Calculated properties

CrIr3 (P63/mmc, hexagonal), +0.75% uniaxial strain along [0001]
functional: DFT-LDA
remark: doubtful
energy relative to the unstrained cell: 1.379 meV/atom
uniaxial stress, positive in tension: 4.688 GPa

CClN (I4mm, tetragonal), at 1.5 GPa
functional: r2SCAN+D3(BJ)
remark: doubtful: two programs disagree under rVV10
mean electron effective mass: 1.14 m_e

HfZrMoTiO8 (P222, orthorhombic), -0.8% uniaxial strain along [010]
functional: r²SCAN
largest spin moment on one atom: 1.194 μB
energy relative to the unstrained cell: 0.662 meV/atom
uniaxial stress, positive in tension: -2.552 GPa

Ta2Ag9Ni (I4/mmm, tetragonal), I4/mmm order with 67% unlike pairs
functional: GGA-PBEsol
computed band gap: 0.0 eV